First-principles data

Fe3CoPt3Ni5 [Pmm2] ((001) biaxial strain, ε = -2.25%) was studied in RPBE, where its total magnetic moment per atom equals 1.28 Bohr magnetons per atom. Within TPSS, Mn4H5 [P-42m] (in the unit cell of Ti4H5) is found to have a total magnetic moment per atom of 1.52 Bohr magnetons per atom. Within DFT (PBE), FeB-type manganese monoboride (+2% strain along [100], no Poisson relaxation) is found to have a total magnetic moment per atom of 0.95 Bohr magnetons per atom. In the lab, unstrained MnB (Pnma) shows a saturation moment per atom of 0.96 μB. Within DFT (r2SCAN), Mg4MoN4 [P-43m] (remark: doubtful) is found to have a total magnetic moment per atom of 0.22 Bohr magnetons per atom. Within DFT (PBE), MnZn [Pm-3m] is found to have a total magnetic moment per atom of 1.38 Bohr magnetons per atom. VNbO4 [Pmmm] (opposite spins on successive (001) layers) was studied in DFT (PBE), where its total magnetic moment per atom equals 0.06 Bohr magnetons per atom. Ba2GeVS6 [P-3m1] was studied in WC, where its total magnetic moment per atom equals 0.10 Bohr magnetons per atom. NdGa3 [Pm-3m] was studied in LDA+U, where its total magnetic moment per atom equals 0.00 Bohr magnetons per atom. Within r2SCAN+rVV10, LiCNi3 [Pm-3m] is found to have a total magnetic moment per atom of 0.18 Bohr magnetons per atom. Within DFT (PBE), CsCl-type iron rhodium is found to have a total magnetic moment per atom of 2.12 Bohr magnetons per atom. When it is measured, the saturation moment per atom is 1.85 μB (CsCl-type, polycrystal, 52.0 at.% Rh; high-temperature ferromagnetic phase, extrapolated to 0 K, magnetization). Within DFT (PBE), La2FeAlO6 [P4/mmm] (under 5 GPa) (remark: doubtful) is found to have a total magnetic moment per atom of 0.25 Bohr magnetons per atom. Within DFT (PBEsol), Fe2Co3Ni3 [P-4m2] (applied [110]–[001] shear of +3%) is found to have a total magnetic moment per atom of 1.47 Bohr magnetons per atom. Within DFT (PBE), iron orthotantalate [P21/c] (+1.2% uniaxial deformation along [100]) is found to have a total magnetic moment per atom of 0.00 Bohr magnetons per atom. AgCuO4 [Imma] was studied in DFT (LDA), where its total magnetic moment per atom equals 0.00 Bohr magnetons per atom. FeCo3S8 [R-3] (+2% biaxial (0001) strain at constant perpendicular cell length) was studied in HSEsol, where its total magnetic moment per atom equals 0.25 Bohr magnetons per atom. Within PBE+U, AgNiCrO4 [P21/m] is found to have a total magnetic moment per atom of 0.00 Bohr magnetons per atom. Within DFT (PBE), Ba2FeNbO6 [P4/mmm] is found to have a total magnetic moment per atom of 0.40 Bohr magnetons per atom. Within revPBE, MnFePtNi9 [P4mm] ((110) biaxial strain, ε = +2%) is found to have a total magnetic moment per atom of 1.02 Bohr magnetons per atom. Within DFT (PBEsol), BiRuFe2O6 [R3] is found to have a total magnetic moment per atom of 0.10 Bohr magnetons per atom. Within DFT (r2SCAN), HfCrN2 [P4/mmm] is found to have a total magnetic moment per atom of 0.76 Bohr magnetons per atom. Within DFT (PBEsol), FePdNi [Imm2] (-3% uniaxial strain along [010]) is found to have a total magnetic moment per atom of 1.25 Bohr magnetons per atom. VPt2Se6 [C2/m] ((001) biaxial strain, ε = -1.5%) was studied in PBE+D3(BJ), where its total magnetic moment per atom equals 0.15 Bohr magnetons per atom. Within DFT (PBEsol), FePt2Ni [P4/mmm] is found to have a total magnetic moment per atom of 1.16 Bohr magnetons per atom. IrCo2Ni [Pmmm] was studied in DFT (PBE) (remark: not the ground state), where its total magnetic moment per atom equals 1.02 Bohr magnetons per atom. Mn6ZnInC2 [P4/mmm] was studied in WC, where its total magnetic moment per atom equals 0.97 Bohr magnetons per atom. Within DFT (PBEsol), Pd2CoNiO4 [P2/m] (-1.5% uniaxial deformation along [001]) is found to have a total magnetic moment per atom of 0.11 Bohr magnetons per atom. Within RPBE, MnFeNi2 [Pmmm] is found to have a total magnetic moment per atom of 1.89 Bohr magnetons per atom. Within DFT (LDA), a two-dimensional crystal of HfVS4 is found to have a total magnetic moment per atom of 0.11 Bohr magnetons per atom. Fe3Co2Ni [Cmmm] was studied in WC, where its total magnetic moment per atom equals 2.09 Bohr magnetons per atom. Within DFT (LDA), TiNbCo4 [F-43m] (-1.5% biaxial strain in the (001) plane) is found to have a total magnetic moment per atom of 0.00 Bohr magnetons per atom. Within DFT (r2SCAN), Fe2Co3PtNi2 [Pmmm] ((001) biaxial strain, ε = -3%) is found to have a total magnetic moment per atom of 1.60 Bohr magnetons per atom. V2PBr [Amm2] (under 10 GPa) was studied in DFT (PBE), where its total magnetic moment per atom equals 0.01 Bohr magnetons per atom.